We ran PET-OMat-S (machine-learned potential) on a substitutional B impurity at the C site in Ti₂AlC MAX phase (site fraction 1/8) and found that its substitution energy is 1.43 eV.
We ran LDA on an ultrathin sheet of SnPt₂S₂Te₂Se₂ and found that its ionization energy is 5.75 eV.
We ran GGA-PBE on the (0001) surface of hexagonal Gd2O3 in P-3m1 (11.9 Å film) and found that its electron affinity is 2.92 eV. In the lab, Gd2O3 (Ia-3) shows an electron affinity of 2.5 eV.
When Ge5Si2 in C2/m is calculated with RPBE, the calculated widest gap near the Fermi level is 0.365 eV and the calculated gap between filled and empty levels is 0.365 eV.